Computed values

Calculations on gaseous mmp (name: 1-methoxy-2-methyl-2-propoxyl radical) with ωB97X-D3(BJ) yield a lowest Hirshfeld spin population on one CH3 group of 0.00, a highest Hirshfeld spin population on one CH3 group of 0.07, a lowest Hirshfeld spin population on one O atom of 0.02, a highest Hirshfeld spin population on one O atom of 0.78, a Hirshfeld spin population on the CH2 group of 0.06 and a Hirshfeld spin population on the C atom that bears no H of 0.04.